Pb2AlTaO6 (R-3) by mBEEF → calculated band gap 2.88 eV